Calculated properties

When Pb₂TiBeSr [P4/nmm] is calculated with DFT-PBE, the volume is 24.7 A^3/atom.